Calculations on the aqueous cleavage of the V-O bond of VO(OH)2-OVO(OH)2 (a cluster model of V2O5) by HF (3 further explicit waters, etchant at 1 mol/L, a path on which the metal first binds the new group) with ωB97M-V/C-PCM//B3LYP-D4 (remark: this method missed its lab check; the metal has fewer neighbors than in many solids, so may react far more easily than its film; the metal may hold too few waters; ωB97M-V's barriers on metals are below measured ones; forms with a further bridge, which can be much lower, were left out) yield a Gibbs energy barrier at 25 °C (largest rise from the reactants or any minimum reached first) of 73.7 kJ/mol and a log10 of the Eyring rate per bond in s⁻¹ (25 °C, 1 mol/L of etchant) of -0.1.
With r2SCAN, we obtain for a Pd_La center in hexagonal lanthanum sesquioxide a Bader charge of the Pd atom (defect charge +2) of 1.09 e, a Bader charge of the Pd atom (defect charge +1) of 1.40 e, a Bader charge of the Pd atom (defect charge -1) of 0.79 e and a Bader charge of the Pd atom (defect charge -3) of -0.04 e.
With scalar-relativistic LDA, we obtain for an isolated pair of neutral I and Cs atoms (lowest electronic state found, relative to the separate atoms) (remark: not checked against measurements) an interaction energy (2.4 Å apart) of -0.318 eV, an interaction energy (2.6 Å apart) of -2.336 eV and an interaction energy (2.8 Å apart) of -3.364 eV.
With harmonic transition-state theory on optB88-vdW//rev-vdW-DF2, we obtain for the elementary step cyclo[CH(SiH3)CHCHCHCH]* → cyclo[CH(SiH2)CHCHCHCH]* + H* over Si-terminated MoSi2(112) (tetragonal phase) (remark: the same calculation in rev-vdW-DF2 missed its lab check on barriers) a log10 of the forward rate constant in s⁻¹ (200 °C) of -0.4, a log10 of the forward rate constant in s⁻¹ (300 °C) of 1.7, a log10 of the forward rate constant in s⁻¹ (400 °C) of 3.2 and a log10 of the reaction probability per collision from the gas (300 °C) of -1.9.
Calculations on the reaction CoCp2 → Co(C5H5)* + C5H5* (CoCp2 = bis(cyclopentadienyl)cobalt) at a full inhibitor layer of butanethiol (bound by BuSH → C4H9S* + ½ H2; 6.1 per nm²), less one molecule per cell, on pristine Cu(111) (1.48 nm² cell, gas at 10 Pa) with transition-state theory on optB88-vdW//r²SCAN+rVV10 (remark: not checked against measurements; a surface atom is drawn up, over an unknown barrier; from a constrained structure, not a true saddle; with estimated vibrations) yield a log10 of the rate constant of the reaction from the adsorbed state in s⁻¹ (250 °C) of -23.5.
Calculations on the θ-CuAl2 (-3 -2 3)/(-1 -3 8) 32° asymmetric GB with r2SCAN (remark: not checked against measurements; sensitive to the k-points) yield a grain boundary energy of 0.46 J/m².
Calculations on the reactant complex of the gas-phase reaction Ru(acac)2(CO) + SiH3OH → RuH(OSiH3)(acac)2(CO) (singlet; second reactant: a molecular model of a lone silanol, in its smallest model; surface modeled: silica; acac: acetylacetonate) with ωB97X-D3(BJ) yield a H-O distance (bond that the reaction breaks) of 0.97 Å, a H-O Mayer bond order (bond that the reaction breaks) of 0.91, a Ru-H distance (bond that the reaction forms) of 2.98 Å, a Ru-H Mayer bond order (bond that the reaction forms) of 0.00, a Ru-O distance (bond that the reaction forms) of 3.29 Å and a Ru-O Mayer bond order (bond that the reaction forms) of 0.00.
With DD-PBE0 on HSE06 geometries, we obtain for Cu on Ti's site in anatase TiO2 (I41/amd) (charge +1, spin 2, about Cs symmetry, nucleus: Ti with 6 O at 1.84 to 2.28 Å, 3.32 Å from the atom with the most spin) (remark: hardly checked against measurements for such a metal; a lower, rearranged state exists) an isotropic ⁴⁷Ti hyperfine coupling a of 1.61 MHz and an axial ⁴⁷Ti hyperfine coupling b (A∥ = a + 2b) of 0.07 MHz.